DFT results

DFT-r2SCAN predicts that AuInSn in F4̄3m, #216 has an E_form of -0.19 eV per atom.